Simulation summary

1. hexagonal Al3Cd (P-6m2): WC (remark: doubtful) density of states N(E) averaged over approximately E_F ± 0.2 eV 0.308 states/eV per atom, mean Fermi speed 10.87 10⁵ m/s
2. cubic Laves phase Cu2Mg, 5 GPa: PBEsol density of states N(E) averaged over approximately E_F ± 0.2 eV 0.408 states/eV per atom, melting temperature 1281 K [experimental value: Cu2Mg (Fd-3m) at ambient pressure: melting point 800 °C (cooling curves)]
3. trigonal Al2CuCGe (P3m1): WC density of states N(E) averaged over approximately E_F ± 0.2 eV 0.246 states/eV per atom
4. monoclinic Sn2Cu3Ag3 (Pm), (001) biaxial strain, ε = +1%: PBE density of states N(E) averaged over approximately E_F ± 0.2 eV 0.262 states/eV per atom, energy difference ΔE with respect to the unstrained lattice 0.513 meV atom⁻¹, half-trace of the in-plane stress tensor (compression negative) 0.561 GPa
5. trigonal Al3Pt2 (P-3m1), 8 GPa: LDA density of states N(E) averaged over approximately E_F ± 0.2 eV 0.165 states/eV per atom
6. A15 Nb3Al (Pm-3n): revPBE (remark: doubtful: the average over energy may be far from the value at the Fermi level itself, and can even change the other way) density of states N(E) averaged over approximately E_F ± 0.2 eV 1.571 states/eV per atom
7. orthorhombic Hf4C3N (Cmmm), uniaxial strain ∥ [100]: +3%: TPSS density of states N(E) averaged over approximately E_F ± 0.2 eV 0.165 states/eV per atom
8. monoclinic NbTaCN (Cm), 6 GPa: PBE density of states N(E) averaged over approximately E_F ± 0.2 eV 0.510 states/eV per atom, mean Fermi speed 3.424 10⁵ m/s
9. rhombohedral ordered InTe0.5S0.5 (R-3m): PBE density of states N(E) averaged over approximately E_F ± 0.2 eV 0.518 states/eV per atom, mean Fermi speed 6.695 10⁵ m/s
10. orthorhombic VTaTi2Si4 (Pmm2), (001) biaxial strain, ε = +0.5%: PBE density of states N(E) averaged over approximately E_F ± 0.2 eV 0.520 states/eV per atom
11. Mo2N (I41/amd): r²SCAN density of states N(E) averaged over approximately E_F ± 0.2 eV 0.670 states/eV per atom
12. hexagonal Pt4GeV (P-6m2), (0001) biaxial strain, ε = +1.2%: LAK (remark: doubtful: the average over energy may be far from the value at the Fermi level itself, and can even change the other way) density of states N(E) averaged over approximately E_F ± 0.2 eV 0.779 states/eV per atom
13. AgCu2Sn (Pm), +1.6% uniaxial strain along [010], other dimensions held: LDA density of states N(E) averaged over approximately E_F ± 0.2 eV 0.240 states/eV per atom, energy difference ΔE with respect to the unstrained lattice 2.010 meV atom⁻¹, uniaxial stress (tension positive) 2.810 GPa
14. C49 TiSi2 (Cmcm): TPSS (remark: doubtful: the average over energy may be far from the value at the Fermi level itself, and can even change the other way) density of states N(E) averaged over approximately E_F ± 0.2 eV 0.261 states/eV per atom
15. TaWSi2C4 (P3m1), -2.4% biaxial strain in the (0001) plane: PBE density of states N(E) averaged over approximately E_F ± 0.2 eV 0.437 states/eV per atom, energy difference ΔE with respect to the unstrained lattice 18.36 meV atom⁻¹, half-trace of the in-plane stress tensor (compression negative) -10.30 GPa
16. Pt2Zn3 (P63/mmc): PBEsol (remark: doubtful) density of states N(E) averaged over approximately E_F ± 0.2 eV 0.343 states/eV per atom